The reaction O-H* + PH2(tBu) → O-PH(tBu)* + H2 (PH2(tBu) = (tert-butyl)phosphine) on amorphous HfO2 with 6.7 OH per 100 Å² of surface (1.19 nm² cell, gas at 10 Pa) was studied in transition-state theory on HSE06-D3(BJ)//r2SCAN+rVV10 (remark: r2SCAN+rVV10 missed its lab check on sticking probabilities; one patch of a glass that a learned potential made; other bonds change too; with estimated vibrations), where its log10 of the site-normalised net rate (s⁻¹) at 150 °C, parallel reactions not considered equals -14.2, its log10 of the site-normalised net rate (s⁻¹) at 250 °C, parallel reactions not considered equals -11.1, its log10 of the site-normalised net rate (s⁻¹) at 350 °C, parallel reactions not considered equals -9.5 and its log10 of the site-normalised net rate (s⁻¹) at 450 °C, parallel reactions not considered equals -8.3.

Within transition-state theory on r2SCAN+rVV10, the reaction [C6H6N]* + Mo(cht)(CO)3 → [C6H6N]Mo(cht)(CO)2* + CO (Mo(cht)(CO)3 = tricarbonyl(cycloheptatriene)molybdenum) at a full inhibitor layer of aniline (bound by aniline + OH* → C6H6N* + H2O; 4.5 per nm²), less one molecule per cell, on amorphous Al2O3 with 7.2 OH per 100 Å² of surface (1.11 nm² cell, gas at 10 Pa) (remark: not checked against measurements; a spectator ligand has slipped on or left its metal; from a constrained structure, not a true saddle; one patch of a glass that a learned potential made; the slab has a lower form; with estimated vibrations) is found to have a log10 of the site-normalised net rate (s⁻¹) at 150 °C, parallel reactions not considered of -21.4, a log10 of the site-normalised net rate (s⁻¹) at 250 °C, parallel reactions not considered of -17.7 and a log10 of the site-normalised net rate (s⁻¹) at 350 °C, parallel reactions not considered of -15.2.

The reaction Ru(chd)(CO)3 → Ru(chd)(CO)2* + CO* (Ru(chd)(CO)3 = tricarbonyl(1,3-cyclohexadiene)ruthenium) at a full inhibitor layer of butanal (bound by butanal → C4H7O* + ½ H2; 3.8 per nm²), less one molecule per cell, on clean (0001) facet of Ru (1.57 nm² cell, gas at 10 Pa) was studied in transition-state theory on optB88-vdW//r2SCAN+rVV10 (remark: not checked against measurements; from a constrained structure, not a true saddle; the inhibitors move aside, over an unknown barrier; the rate leaves out the wait in a deeper state, so may be far too fast; the top may be a constrained point on the way into the layer; with estimated vibrations), where its log10 of the site-normalised net rate (s⁻¹) at 150 °C, parallel reactions not considered equals -2.7, its log10 of the site-normalised net rate (s⁻¹) at 250 °C, parallel reactions not considered equals -2.9 and its log10 of the site-normalised net rate (s⁻¹) at 350 °C, parallel reactions not considered equals -3.0.

Within transition-state theory on rev-vdW-DF2//r2SCAN+rVV10, the reaction N-H* + HfCl4 → N-HfCl3* + HCl at a full inhibitor layer of hexafluoroacetylacetone (enol) (bound by Hhfac + NH2* → C5HO2F6* + NH3; 1.7 per nm²) on amorphous Si3N4 with surface densities of 4.3 NH2 and 4.3 NH per nm² (1.16 nm² cell, gas at 10 Pa) (remark: not checked against measurements; its edge-sharing tetrahedra may be unusually reactive; one patch of a glass that a learned potential made; the slab has a lower form; with estimated vibrations) is found to have a log10 of the site-normalised net rate (s⁻¹) at 150 °C, parallel reactions not considered of -14.1, a log10 of the site-normalised net rate (s⁻¹) at 250 °C, parallel reactions not considered of -11.7 and a log10 of the site-normalised net rate (s⁻¹) at 350 °C, parallel reactions not considered of -10.1.

The reaction OH* + benzotriazole → C6H4N3* + H2O on amorphous SiO2 with 4.1 OH per 100 Å² of surface (1.45 nm² cell, gas at 10 Pa) was studied in transition-state theory on optB88-vdW//r2SCAN+rVV10 (remark: r2SCAN+rVV10 missed its lab check on sticking probabilities; one patch of a glass that a learned potential made; the slab has a lower form), where its log10 of the site-normalised net rate (s⁻¹) at 150 °C, parallel reactions not considered equals -3.2, its log10 of the site-normalised net rate (s⁻¹) at 250 °C, parallel reactions not considered equals -0.2, its log10 of the site-normalised net rate (s⁻¹) at 350 °C, parallel reactions not considered equals 0.1 and its log10 of the site-normalised net rate (s⁻¹) at 450 °C, parallel reactions not considered equals -0.2.

The reaction Ru(EtCp)2 → C14H17Ru* + H* (by C-H scission; Ru(EtCp)2 = bis(ethylcyclopentadienyl)ruthenium) at a full inhibitor layer of acetic acid (bound by AcOH → C2H3O2* + ½ H2; 7.4 per nm²), less one molecule per cell, on bare W(110) (1.48 nm² cell, gas at 10 Pa) was studied in transition-state theory on optB88-vdW//r2SCAN+rVV10 (remark: not checked against measurements; assumes that the H is carried off; with estimated vibrations), where its log10 of the site-normalised net rate (s⁻¹) at 150 °C, parallel reactions not considered equals -14.9, its log10 of the site-normalised net rate (s⁻¹) at 250 °C, parallel reactions not considered equals -12.4 and its log10 of the site-normalised net rate (s⁻¹) at 350 °C, parallel reactions not considered equals -10.7.

Within transition-state theory on r2SCAN+rVV10, the reaction butanal → C4H7O* + H* (by C-H scission, with the H going to the surface's N) on clean TiN (100) facet (1.16 nm² cell, gas at 10 Pa) (remark: this method missed its lab check on sticking probabilities; the path was followed in a higher electronic state; the product can fall back, so it assumes a further step that takes 1 s; with estimated vibrations) is found to have a log10 of the site-normalised net rate (s⁻¹) at 150 °C, parallel reactions not considered of -8.3, a log10 of the site-normalised net rate (s⁻¹) at 250 °C, parallel reactions not considered of -6.8, a log10 of the site-normalised net rate (s⁻¹) at 350 °C, parallel reactions not considered of -7.4 and a log10 of the site-normalised net rate (s⁻¹) at 450 °C, parallel reactions not considered of -8.2.

The reaction Hf(NMe2)4 → Hf(NMe2)3* + NMe2* (Hf(NMe2)4 = tetrakis(dimethylamido)hafnium) at a full inhibitor layer of butylphosphonic acid (bound by BuPO3H2 → PC4H10O3* + ½ H2; 5.9 per nm²) on clean (110) facet of Mo (1.54 nm² cell, gas at 10 Pa) was studied in transition-state theory on r2SCAN+rVV10 (remark: not checked against measurements; a structure isn't fully relaxed; a surface atom is drawn up, over an unknown barrier; an inhibitor lifts off the surface, over an unknown barrier; from a constrained structure, not a true saddle; includes a rearrangement of the surface; its electronic state is in doubt; the final products' energy is unknown; the inhibitors move aside, over an unknown barrier; the top may be a constrained point on the way into the layer; with estimated vibrations), where its log10 of the site-normalised net rate (s⁻¹) at 150 °C, parallel reactions not considered equals -78.1, its log10 of the site-normalised net rate (s⁻¹) at 250 °C, parallel reactions not considered equals -64.3 and its log10 of the site-normalised net rate (s⁻¹) at 350 °C, parallel reactions not considered equals -55.0.

The reaction [C2H3O2]* + MoCl5 → Cl* + [C2H3O2]MoCl4* at a full inhibitor layer of acetic acid (bound by AcOH → C2H3O2* + ½ H2; 7.2 per nm²) on bare Pt(111) (1.67 nm² cell, gas at 10 Pa) was studied in transition-state theory on optB88-vdW//r2SCAN+rVV10 (remark: not checked against measurements; a product has no bond to the surface, and might desorb; an unconfirmed saddle; each molecule is taken to wait as the bound ion; the adsorbed precursor is ionized, so this holds only at about one per cell; with estimated vibrations), where its log10 of the site-normalised net rate (s⁻¹) at 250 °C, parallel reactions not considered equals -14.9, its log10 of the site-normalised net rate (s⁻¹) at 400 °C, parallel reactions not considered equals -11.8 and its log10 of the site-normalised net rate (s⁻¹) at 550 °C, parallel reactions not considered equals -9.8.

Within transition-state theory on rev-vdW-DF2//r2SCAN+rVV10, the reaction [I]* + Hf(NMe2)4 → NMe2* + [I]Hf(NMe2)3 (Hf(NMe2)4 = tetrakis(dimethylamido)hafnium) at a full inhibitor layer of iodoethane (bound by EtI → C2H5* + I*; 2.7 per nm²), less one molecule per cell, on clean (111) facet of Cu (1.48 nm² cell, gas at 10 Pa) (remark: not checked against measurements; with estimated vibrations) is found to have a log10 of the site-normalised net rate (s⁻¹) at 150 °C, parallel reactions not considered of -10.9, a log10 of the site-normalised net rate (s⁻¹) at 250 °C, parallel reactions not considered of -9.8 and a log10 of the site-normalised net rate (s⁻¹) at 350 °C, parallel reactions not considered of -9.1.

The reaction RuO3(OH)* + H2 → (RuO3(OH)·H2)* (with its H-H bond parted) on AlN(0001), with NH2 on three in four of the top Al atoms and NH3 on the rest, carrying the product of N-H* + RuO4 → N-RuO3(OH)* (1.00 nm² cell, gas at 10 Pa) was studied in transition-state theory on HSE06-D3(BJ)//r2SCAN+rVV10 (remark: not checked against measurements; a higher saddle may lie on the way; a structure isn't fully relaxed; the polar slab has an unscreened field; the reference surface relaxed to a lower form; the surface rearranged as it relaxed), where its log10 of the site-normalised net rate (s⁻¹) at 150 °C, parallel reactions not considered equals -1.9, its log10 of the site-normalised net rate (s⁻¹) at 250 °C, parallel reactions not considered equals -1.1, its log10 of the site-normalised net rate (s⁻¹) at 350 °C, parallel reactions not considered equals -0.5 and its log10 of the site-normalised net rate (s⁻¹) at 450 °C, parallel reactions not considered equals -0.1.